Simulation summary

According to GGA-PBEsol, the Al vacancy on fcc Al(210) (in a larger cell of 180 sites, ideal cut) (remark: not checked against measurements; this ideal face wouldn't be stable in equilibrium) has a formation energy relative to the bulk of -0.01 eV.
At the r²SCAN+rVV10 level, the reaction Cl* + H* → HCl(g) (recombinative desorption) at neighbouring atoms of two dimers in one row (Si-Cl and Si-H) on otherwise bare Si(001)-(2×1) with one Sb atom immediately beneath the site (2.36 nm² cell) shows a ZPE contribution to the reaction energy, taken to the separated products of -0.08 eV.
According to optB88-vdW//rev-vdW-DF2, SiH4* on Si-terminated C54-TiSi2(111) precovered by Cl* at 10.3 nm⁻² (1.36 nm² cell) (remark: the layer has a lower arrangement that the search missed; may include a further rebuilding of the surface; a rough estimate, and no saddle; the path's top lies elsewhere) has an energy required to push the molecule through the adsorbed layer, relative to the gas of 0.45 eV.
According to CCSD(T)//PBE0-D3(BJ), the gas-phase reaction BiH2(NEt2) → BiH2 + NEt2 (remark: not checked against measurements) has a bond-breaking enthalpy at 298 K of 165.1 kJ mol⁻¹.